Computed values

| Compound | Symmetry | Case | Method | Remark | Result |
|---|---|---|---|---|---|
| Ga solute atom at the [1-10]-axis Σ3 symmetric tilt CSL boundary on the (111) plane of bcc Mo | - | energetically preferred site, 0.69 nm² of boundary area per solute atom | r²SCAN | - | smallest Ga-Mo spacing around the Ga solute 2.47 Å; Bader charge of the Ga solute -0.49 e; gallium solute atomic volume from Voronoi analysis 15.3 Å³ |
| Al(N(CH3)2)3 adsorbed on Al/Ni-terminated NiAl(110) precovered with 8.5 CO per nm² | - | surface cell area 1.64 nm² | r2SCAN+rVV10//rev-vdW-DF2 | the same calculation in rev-vdW-DF2 missed its lab check on clean surfaces | ΔE_ads (negative for stable adsorption) -0.69 eV |
| amorphous mixed oxide of indium, gallium and zinc in the atomic proportions 3:2:1 | - | O atom (bonded to 1 In and 3 Zn; 2.49 Å from the defect) at interstitial H (charge +1; as a hydroxyl; nearest metals Zn at 2.4 Å, In at 2.5 Å, Zn at 2.5 Å, Ga at 2.6 Å and Zn at 2.7 Å) | r²SCAN | not checked against measurements; a learned potential made the glass; without the cell's charged background, about 0.2 eV higher per unit of positive charge; with the core hole its sign may differ | initial-state ΔBE(O 1s) vs. the O mean in the defect-free film 0.31 eV; defect-induced initial-state shift in the O 1s binding energy of the same atom 0.15 eV |
| gaseous AlMe2(SiH3) | - | name: dimethyl(silyl)aluminium | binary-encounter-Bethe (BEB) theory on Hartree-Fock orbitals with an ωB97M-V threshold | this method missed its lab check | peak value of the total electron ionisation cross-section Q_ion 13.8 Å² |
| β-Si3N4 (10-10) surface without adsorbates | - | surface N atom (bonded to 3 Si; 2.0 Å below the adsorbate-free surface's top heavy atom) beside reacted acetylacetone (enol) (split into C5H7O2 (on Si) and H (on N)), surface coverage 0.76 nm⁻² | r2SCAN on r2SCAN+rVV10 geometries | other products may be lower | Bader atomic charge q(N) in the electronic ground state -2.32 e; Bader charge of N with the core hole (hole charge included) -1.73 e |
| ordered Mg0.5Zn0.5O | Pmc21, #26 | Cd-on-Zn substitution, chemically ordered alloy, elemental reservoirs (Δμ_i = 0 for all species) | HSE06 | not checked against measurements | midgap formation energy 1.34 eV; ground-state defect charge for E_F − E_V = E_g/2 0.00 e; E_f(q = 0, E_F = E_VBM) 1.34 eV |
| amorphous InGaZnO4 (cooled at 3 K/ps) | - | metal with a share of the trapped electrons at an O vacancy holding one H (charge -1; with two electrons trapped on metals) | r2SCAN ΔSCF | not checked against measurements; a learned potential made the glass; without the cell's charged background, about 0.2 eV higher per unit of positive charge; most sites may ionize in a larger cell; most sites are probably less stable than at charge +1 | mean Zn 2p core-level binding-energy shift over 9 Zn sites (relative to the Zn mean in the defect-free film) -0.10 eV; ΔE_B(Zn 2p) relative to the Zn average in the defect-free film (minimum of 9 Zn sites) -0.42 eV; Zn 2p core-level shift (CLS) from the mean Zn 2p BE of the defect-free film, maximum across the 9 sites that are Zn 0.09 eV |
| unpassivated germanium (100) in the p(2×2) tilted-dimer structure | - | Si atom (in Cl3Si; bonded to 3 Cl, and to Ge of the surface) of the adsorbed product of the step SiCl3* → SiCl2* + Cl* (earlier: Si2Cl6 dissociates at its bond to SiCl3; SiCl3 = trichlorosilyl), surface coverage 0.78 nm⁻² | r2SCAN on r2SCAN+rVV10 geometries | the product may have lower forms | Bader atomic charge q(Si) in the electronic ground state 2.16 e; Bader charge of Si with the core hole (hole charge included) 1.53 e; change in adsorbate Bader electron population from the ground state to the core-hole state (overestimates electron transfer) 0.61 |
| clean amorphous Al2O3 | - | C atom (bonded to H and 2 C; C-C 1.39 Å) of intact adsorbed pyridine, surface coverage 0.90 nm⁻² | HSE06 ΔSCF on r2SCAN+rVV10 geometries | not checked against measurements; one small patch, and a learned potential made the glass; a bond of the surface opens; less sure, as electrons probably drifted into a level that the hole pulls down | core-level C 1s binding-energy shift (relative to C bonded to H and 2 C in gaseous pyridine, 1.39 and 1.39 Å from its heavy neighbours) 1.44 eV |
| HCO(ads) → CH(ads) + O(ads) on the Ir(100) surface | - | - | harmonic transition-state theory on rev-vdW-DF2 | this method missed its lab check on barriers | log₁₀ of the forward rate constant k_f (s⁻¹) at 200 °C 6.6; log₁₀ of the forward rate constant k_f (s⁻¹) at 300 °C 7.7; log₁₀ of the forward rate constant k_f (s⁻¹) at 400 °C 8.5; log₁₀(k_−1/s⁻¹), reverse step, per site with θ = 1 for each reacting adsorbate, T = 300 °C 4.6 |
| fluorinated monoclinic HfO2(-111), with 18.3 F per nm² | - | reaction Hf(CF3COO)4* → Hf vacancy + Hf(CF3COO)4(g) at a top Hf atom (originally bonded to 6 F; already out on the surface, 6.3 Å from its lattice site), in a rebuilt form of the surface, 1.31 nm² cell | HSE06-D3(BJ)//r2SCAN+rVV10 | not checked against measurements; crowded by its periodic images; includes a rearrangement of the surface; the surface has many rebuilt forms, and lower ones may exist; the surface is metastable, as it has a lower form | etch product desorption energy 4.61 eV |
| C2H6* → 2 CH3* on Al/Ru-terminated RuAl(110) | - | - | harmonic transition-state theory on RPBE//rev-vdW-DF2 | only an estimate, as no saddle converged; the reactant is unbound in this method, so this means little | log₁₀ of the forward rate constant k_f (s⁻¹) at 200 °C -13.5; log₁₀ of the forward rate constant k_f (s⁻¹) at 300 °C -9.1; log₁₀ of the forward rate constant k_f (s⁻¹) at 400 °C -5.9 |
| the reaction CF3CCHC(CF2)O* → CF2CCHC(CF2)O* + F* on Al/Cu-terminated θ-CuAl2(101) | - | - | rev-vdW-DF2 | - | C-F bond length in the transition state (breaking bond) 1.62 Å; magnitude of the TS imaginary frequency with the slab atoms held fixed 180 cm^-1; q_ads(TS), net Bader charge -2.99 e; ΔE_ZPE‡ for the forward reaction -0.03 eV |
| w-aluminium nitride | - | interstitial H paired with a Ge-on-Al substitution, charge 0, Cs symmetry, local vibrational mode: the 2nd highest of 3 | r²SCAN | - | kinetic energy distribution (KED) fraction for the H atom in the defect 0.97; angle of the mode eigenvector to the crystallographic c axis at the defect's hydrogen atom 89 ° |
| uncovered (0001) face of ruthenium | - | surface Ru atom (bonded to 9 Ru, and to C of the adsorbate; 0.1 Å above the adsorbate-free surface's top heavy atom) beside intact adsorbed 2,2,6,6-tetramethyl-3,5-heptanedione (enol), surface coverage 0.63 nm⁻² | RPBE ΔSCF on r2SCAN+rVV10 geometries | its lab check passed, but had no case like this | Ru 3d5/2 BE (vs. E_F, one-point calibration to experiment) 279.58 eV; Ru 3d5/2 chemical shift referenced to the substrate's own Ru 3d5/2 line -0.42 eV |
| reaction of Si(SiH3)2F-SiH3 (a silicon cluster model) with H3O⁺ in water that hydrolyzes the Si–Si bond | - | associative attack at 1 molar etchant, with 3 more water molecules included explicitly | ωB97M-V/SMD//B3LYP-D4 | this method missed its lab check; a structure keeps a stray imaginary mode; probably too high, as the hydronium must stay beside the bond | adduct-intermediate electronic energy measured from the reactants at infinite separation 26.3 kJ mol⁻¹ |
| C | Fd-3m | Li on C's site, charge +1, spin 1, about C3v symmetry, nucleus: Li with 10 C at 1.73 to 2.43 Å, part of the defect, 1.73 Å from the atom with the most spin | HSE06 | may be spin-contaminated | contact hyperfine coupling to the lithium-7 nucleus 76.5 MHz; dipolar HFCC A_dip of ⁷Li (A∥ = A_iso + 2A_dip) -6.59 MHz; quadrupole coupling constant χ(⁷Li) -0.09 MHz; ∫(ρ↑ − ρ↓) dV over the atom's Voronoi cell 0.223 electrons; l = 0 projected spin population in the atom's PAW sphere 0.019 electrons; p-orbital spin population in the atom's PAW sphere 0.067 electrons |
| CCCHC(O)CO(ads) → CCCHC(C)O(ads) + O(ads) on the Rh(100) surface | - | - | rev-vdW-DF2 | this method missed its lab check | forward activation barrier from the adsorbed reactant 1.10 eV |
| short-circuited Rh(111)/Hf0.5Zr0.5O2(111)/Rh(111) capacitor with the film in the ferroelectric Pca2_1 phase | - | 6 cation planes thick, ordered alloy, fcc Rh strained to fit the film, abrupt single-domain model, polarization counted from cubic fluorite, with 1 O added for each outermost cation at its top interface, polarized away from the top interface | PBEsol on r2SCAN+rVV10 geometries | not checked against measurements | Δ(E_CBM − E_F) at the top interface relative to the stoichiometric termination 0.62 eV |
| dissociation of adsorbed Si2H6 into SiH3SiH2* and H* on Si-terminated MoSi2(112) (tetragonal phase) bearing 1.8 C6H6 per nm² | - | surface cell area 1.65 nm² | r2SCAN+rVV10//rev-vdW-DF2 | the same calculation in rev-vdW-DF2 missed its lab check on clean surfaces' barriers; DFT didn't follow the whole path; the clean surface's cell may differ in width; it binds differently on the clean surface | ΔE_a,app (covered − clean), with gas-phase reference states -0.13 eV |
| amorphous mixed oxide of indium, gallium and zinc in the atomic proportions 10:1:1 | - | In atom (bonded to 5 O; 2.85 Å from the defect) at interstitial H (charge -1; as H on metal; nearest metals Zn at 1.8 Å, In at 1.9 Å, In at 2.9 Å, In at 3.3 Å and In at 3.4 Å) | HSE06 on r2SCAN geometries | such values missed their lab check, which had only other elements; a learned potential made the glass; the structure isn't a minimum in HSE06; usually not the lowest form at this charge | nuclear quadrupole interaction constant C_Q(¹¹⁵In) -179 MHz |
| SiO2-covered 4H-SiC(1-100) | - | Si atom (bonded to 4 O at 1.58 to 1.80 Å; 2.6 Å from the defect's centre; 3.8 Å into the amorphous SiO2 from the interface) at an O vacancy (charge +2; 5.4 Å into the amorphous SiO2 from the interface) in a stack | HSE06 ΔSCF | atoms' shifts narrowly missed their lab check; one small model of the interface; the frozen core made Si's shifts 12% too large in test molecules | ΔBE (Si 2p, same atom, with defect minus without) 2.32 eV |
| hydroxylated β-Ga2O3(010) surface with 5.8 terminal and 5.8 bridging OH groups per nm² | - | C atom (in C2H5Ga; bonded to 2 H, C and Ga) of the adsorbed product of the step O-H* + O-GaEt2* → (O)2GaEt* + C2H6 (earlier: GaEt3 binds at O-H and loses Et as C2H6), surface coverage 0.73 nm⁻² | r2SCAN+rVV10 | the product may have lower forms | smallest bonded C–H distance 1.09 Å; C-H bond length (max) 1.10 Å; C–C bond length 1.53 Å; bonded C–Ga distance 1.96 Å; vertical position with respect to the top non-H surface atom prior to adsorption 1.7 Å |
| amorphous mixed oxide of indium, gallium and zinc in the atomic proportions 2:1:2 | - | In atom (with a share of the trapped electrons; neighbours O at 2.07, 2.12, 2.27 and 2.43 Å; nearest metal Zn at 2.56 Å; 2.67 Å from the defect) at interstitial H (charge -1; as a hydroxyl; nearest metals Zn at 2.4 Å, Zn at 2.5 Å, In at 2.7 Å, In at 2.9 Å and In at 3.0 Å) | LAK ΔSCF on r2SCAN geometries | not checked against measurements; a learned potential made the glass; it may ionize in a larger cell; metals trap two of the electrons, and in HSE06 such forms are almost never as stable as charge +1; includes a lasting rearrangement of the glass; without the cell's charged background, about 0.2 eV higher per unit of positive charge | XPS chemical shift ΔE_b of the In 3d level relative to its mean in the defect-free film -0.81 eV |